First-principles data

In₂Mg₂Br₅Cl (I4/mmm) by GAM (remark: doubtful: the cell and its end members may not have kept one structure) => mixing enthalpy with respect to Pm3̄m MgInCl₃ and Pm3̄m MgInBr₃ 0.406 meV atom⁻¹
InMgBr₂Cl (P4/mmm) by HISS (remark: doubtful: it includes the strain energy of another functional's geometry) => mixing enthalpy with respect to Pm3̄m MgInCl₃ and Pm3̄m MgInBr₃ -4.732 meV atom⁻¹